Simulation summary

According to DFT-PBE, a (110)-oriented surface of IrCoNiCu (Pmm2) (thickness t = 4.2 Å) has a N(E) within ~0.2 eV of EF of 1.263 states/eV per atom, a spin polarization around the Fermi energy of -31.21 % and a maximum site-projected spin moment of 1.913 μ_B.
At the PBE+rVV10L level, a (111)-oriented surface of bcc Fe (Im-3m) (thickness t = 7.2 Å) shows a N(E) within ~0.2 eV of EF of 1.220 states/eV per atom, a spin polarization around the Fermi energy of 6.16 % and a maximum site-projected spin moment of 2.778 μ_B.
At the DFT (LDA) level, the (100) surface of PtPdSi2 (Pmn21) (5.3 Å film) shows a N(E) within ~0.2 eV of EF of 0.430 states/eV per atom.
According to DFT-PBEsol, alpha-NaHg has a N(E) within ~0.2 eV of EF of 0.391 states/eV per atom.
According to DFT-PBE, a (100)-oriented surface of D023-ZrGa3 (thickness t = 6.0 Å) has a N(E) within ~0.2 eV of EF of 0.522 states/eV per atom.
According to DFT (LDA), a slab model of the (100) surface of LiAl3 (thickness of about 10 Å, with substitution of the outermost Al by Mg) has a N(E) within ~0.2 eV of EF of 0.409 states/eV per atom.
At the DFT (LDA) level, C11b Zr2Pd shows a N(E) within ~0.2 eV of EF of 0.678 states/eV per atom and an average vF of 4.250 10⁵ m/s.
At the LDA (VWN) level, RuNiAl2 (P4/mmm) shows a N(E) within ~0.2 eV of EF of 0.342 states/eV per atom and an average vF of 5.405 10⁵ m/s.
According to DFT-PBE, a (10-10)-oriented surface of TiS (P6_3/mmc) (thickness t = 8.3 Å) has a N(E) within ~0.2 eV of EF of 1.119 states/eV per atom.
At the DFT-PBE level, CoPd (C2/m) shows a N(E) within ~0.2 eV of EF of 1.176 states/eV per atom, an average vF of 2.657 10⁵ m/s, a spin polarization around the Fermi energy of -78.05 % and a maximum site-projected spin moment of 1.968 μ_B. In experiments on CoPd (phase not stated), the ordered moment is 1.97 μB (for Co, neutron diffraction).
At the DFT (LDA) level, B2 HfRu (Pm-3m) shows a N(E) within ~0.2 eV of EF of 0.243 states/eV per atom and an average vF of 7.122 10⁵ m/s.
According to DFT (LDA), ZrTe2 (P-3m1) has a N(E) within ~0.2 eV of EF of 0.343 states/eV per atom and an average vF of 5.348 10⁵ m/s.
At the DFT-r2SCAN level, a (11-20)-oriented surface of layered LiTiO2 (R-3m) (thickness t = 7.2 Å) shows a N(E) within ~0.2 eV of EF of 0.327 states/eV per atom.
According to DFT-PBE, the (100) surface of Li2Ag5 (C2/m) (4.9 Å film) has a N(E) within ~0.2 eV of EF of 0.274 states/eV per atom.
According to DFT-PBE, a slab model of the (001) surface of CoPtNi (film thickness ca. 13 Å, {0001} surface in the underlying hexagonal setting, Au substitution at the outermost Pt positions) has a N(E) within ~0.2 eV of EF of 1.307 states/eV per atom, a spin polarization around the Fermi energy of -72.56 % and a maximum site-projected spin moment of 1.858 μ_B.
At the DFT-PBE level, a (001)-oriented surface of Ni2GeSi (P2_1/m) (thickness t = 17.0 Å) shows a N(E) within ~0.2 eV of EF of 0.348 states/eV per atom.
At the DFT-PBE level, TiNbGe2 (Cmmm) shows a N(E) within ~0.2 eV of EF of 0.519 states/eV per atom.
At the DFT (LDA) level, a (100)-oriented surface of MnP-type WP (Pnma) (thickness t = 8.5 Å) shows a N(E) within ~0.2 eV of EF of 0.540 states/eV per atom.
According to DFT-r2SCAN, a (100)-oriented surface of ZrTiCoSi2 (I-4m2) (thickness t = 5.6 Å) has a N(E) within ~0.2 eV of EF of 0.492 states/eV per atom, a spin polarization around the Fermi energy of 8.59 % and a maximum site-projected spin moment of 1.210 μ_B.
At the DFT-PBEsol level, a (001) film of Mg2Ag (about 10 Å thick) shows a N(E) within ~0.2 eV of EF of 0.321 states/eV per atom.
At the PBE+D3(BJ) level, a sheet of TiSSe (P3m1) (4 layers) shows a N(E) within ~0.2 eV of EF of 0.240 states/eV per atom.
According to DFT-PBE, the (110) surface of V2HfSi (Fm-3m) (4.3 Å film) (remark: doubtful) has a N(E) within ~0.2 eV of EF of 1.088 states/eV per atom.
According to DFT-PBE, Hg3In (Pmmn) (remark: doubtful) has a N(E) within ~0.2 eV of EF of 0.371 states/eV per atom.
According to DFT (LDA), the (11-20) surface of MnFeCo (P3m1) (4.8 Å film) (remark: doubtful) has a N(E) within ~0.2 eV of EF of 1.745 states/eV per atom.
According to DFT-PBE, a (101)-oriented surface of α-Pt2Si (thickness t = 9.9 Å) has a N(E) within ~0.2 eV of EF of 0.308 states/eV per atom.
At the DFT-PBEsol level, the (010) surface of Sb2Te3 (Immm) (12.5 Å film) (remark: doubtful) shows a N(E) within ~0.2 eV of EF of 0.506 states/eV per atom.
At the DFT-PBE level, MnFeB8 (P2/m) (remark: doubtful) shows a N(E) within ~0.2 eV of EF of 0.190 states/eV per atom and a spin polarization around the Fermi energy of -12.38 %.
According to DFT-PBE, B2 NiAl (Pm-3m) has a N(E) within ~0.2 eV of EF of 0.426 states/eV per atom and an average vF of 6.890 10⁵ m/s.
According to DFT-PBE, a (001)-oriented surface of CrMnAlSb (P2_1) (thickness t = 5.0 Å) has a N(E) within ~0.2 eV of EF of 0.859 states/eV per atom, a spin polarization around the Fermi energy of -16.30 % and a maximum site-projected spin moment of 3.253 μ_B.
According to DFT-r2SCAN, NiSnSb2 (R3m) has a N(E) within ~0.2 eV of EF of 0.585 states/eV per atom and an average vF of 6.075 10⁵ m/s.
At the DFT-PBEsol level, a slab model of the (110) surface of PtNiSi2 (around 9 Å in thickness) shows a N(E) within ~0.2 eV of EF of 0.214 states/eV per atom.
According to DFT-PBEsol, a (11-20) film of Ca2N (about 9 Å thick) has a N(E) within ~0.2 eV of EF of 0.338 states/eV per atom.